BaN6 (barium azide) [Fddd]
functional: PBEsol
lowest optical phonon at the zone centre (negative if imaginary): 50.99 cm⁻¹
mean electronic relative permittivity: 3.067
long-wavelength refractive index (mean over directions): 1.751

AgAlSe2 (silver aluminium selenide) [P-4m2]
functional: LDA
remark: doubtful: it includes the strain energy of another functional's geometry
energy relative to the I-42d structure: 33.09 meV/atom

TiVB4 [Immm]
functional: r2SCAN
volume: 8 Å³/atom

IrRuCu2Al4 [P3m1]
functional: SOGGA
volume: 14 Å³/atom

Mg4Ag5PdSn2 [Cm]
functional: BEEF-vdW
density of states within about 0.4 eV of the Fermi level: 0.237 states/eV per atom

LaAuZnAs2 [P3m1]
functional: r2SCAN
lattice constant a: 4.344 Å
lattice constant c: 6.979 Å
density: 8.023 g/cm³
mean distance to the nearest neighbour: 2.669 Å

Ni2In-type dicobalt germanide
functional: PBEsol
lowest optical phonon at the zone centre (negative if imaginary): 77.19 cm⁻¹

Mg4Bi2AsPO12 [Amm2]
functional: mTASK
mean electron effective mass: 0.90 m_e